DFT results

When a substitutional ruthenium impurity at the aluminum site (RuAl) in ordered In<sub>0.25</sub>Al<sub>0.75</sub>P [P-43m, No. 215] (chemically ordered alloy) is calculated with DD-RSH-CAM, the emission bandwidth at room temperature for electron capture by a center of charge +1 is 0.28 eV.
When vanadium (V, which isn't a vacancy) on Ti's site in tetragonal BaTiO3 [P4mm] is calculated with DD-RSH-CAM (remark: the perfect host is probably unstable at 0 K; a charge may not be stable; this method missed its lab check on levels), the spectral width of the emission at room temperature (h⁺ capture, initial q = -1) is 0.82 eV.